DFT results

LiBa2CuP2 (P-6m2), (11-20) surface, 6.4 Å film / HSE06 / mean NN distance: 2.545 Å / distance between the top and bottom atomic planes of the slab: 6.189 Å / minimum atomic pair distance r_min: 2.222 Å
HfY2N3 (P-3m1), neutral C interstitial, calculated in a cell of 24 atoms / PBEsol / near-Fermi-level density of states (DOS, window half-width ≈ 0.4 eV): 0.159 states/eV per atom
IrTa7 (Pm-3), neutral vacant Ta site (12-fold site), calculated in a cell of 32 atoms / r2SCAN / avg. 1NN radial relaxation around the defect (+ outward, − inward): 0.012 Å / displacement d_max of the most displaced host atom: 0.030 Å
hcp yttrium, substitutional Zr, 1 in every 36 substituted / PBEsol / substitution energy: 0.4 eV
B27-titanium monoboride, O at the B position, 1 in every 16 substituted / LDA (remark: doubtful: it includes the strain energy of another functional's geometry) / substitution energy: -2.0 eV
GaBAsSb (Pmm2), neutral antisite Sb on the Ga sublattice, 32-atom host supercell, chemical potentials taken from the elemental phases / GAM (remark: doubtful: it includes the strain energy of another functional's geometry) / defect formation enthalpy ΔH_f: 2.6 eV
Ni2PdCo3(11-20) surface (P-6m2), film thickness 3.8 Å / PBEsol+DMFT / maximum long-time d-shell magnetic moment in the paramagnetic phase: 1.868 μ_B / largest instantaneous d-electron local moment: 1.969 μ_B
InNiY (P-62m) / WC / near-Fermi-level density of states (DOS, window half-width ≈ 0.4 eV): 0.716 states/eV per atom
Hg19Rb5 (I4/m), neutral native Hg interstitial, rubidium-rich, 24 atoms/cell / vdW-DF-C09 (remark: doubtful: it includes the strain energy of another functional's geometry) / defect formation enthalpy ΔH_f: 0.5 eV
MgTa2O6 (P42/mnm), Pt substituting for Mg, 1 in 4 / HSE06 / lattice parameter a: 4.743 Å / lattice constant c: 9.261 Å / average distance from the impurity site to the 6 nearest atoms: 2.238 Å / volume change per atom: 1.635 %
NbSc2NaN4 (Fmm2) / HSE06 / volume per atom: 11 Å³ per atom
Zn11PdZr (P-1), neutral vacant Zn site (next to 10 Zn), calculated in a cell of 26 atoms / r2SCAN / near-Fermi-level density of states (DOS, window half-width ≈ 0.4 eV): 0.344 states/eV per atom
SrMg6La5 (Immm), (100) surface, 8.3 Å film / vdW-DF3-opt1 / near-Fermi-level density of states (DOS, window half-width ≈ 0.2 eV): 1.165 states/eV per atom
SnInAg5 (C2/c) / LDA / near-Fermi-level density of states (DOS, window half-width ≈ 0.4 eV): 0.262 states/eV per atom
wolframite nickel tungstate, Sb at the W position, dopant: Sb, 25% / r2SCAN+rVV10 (remark: not the ground state) / net μ_spin per cell: 7 μ_B / maximum site-projected spin moment: 1.647 μ_B
Ge3Si3N8 (R3), Ga at the Ge position, 1 in every 6 substituted / r2SCAN / net μ_spin per cell: 0.999 μ_B / maximum site-projected spin moment: 0.124 μ_B